SrMgB<sub>2</sub>O<sub>5</sub> in P2<sub>1</sub>/c, no. 14, substitutional aluminum on the magnesium site
functional: r2SCAN with HSE06 band edges
transition level ε(+1/−1) measured from the VBM: 5.39 eV
transition level ε(+1/−1) measured down from the CBM: 1.23 eV

β-GaAlO<sub>3</sub>, gallium vacancy, in the growth that favours it most
functional: r2SCAN with HSE06 band edges
midgap formation energy: 3.56 eV

Ca2SiSe4 in Pnma, Si vacancy, in the growth that favours it most
functional: r2SCAN+rVV10 with HSE06 band edges
remark: further charges may be stable
ΔE<sub>f</sub>(q = +2) with the Fermi energy at the VBM: 0.56 eV
ΔE<sub>f</sub>(q = +1) with the Fermi energy at the VBM: 1.63 eV
ΔE<sub>f</sub>(q = 0) with the Fermi energy at the VBM: 2.81 eV
ΔE<sub>f</sub>(q = -2) with the Fermi energy at the VBM: 6.89 eV
ΔE<sub>f</sub>(q = -3) with the Fermi energy at the VBM: 9.13 eV
ΔE<sub>f</sub>(q = -4) with the Fermi energy at the VBM: 12.10 eV

Bi3Ga5O12 in Ia-3d, interstitial H, in the growth that favours it most
functional: r2SCAN with HSE06 band edges
midgap formation energy: 0.87 eV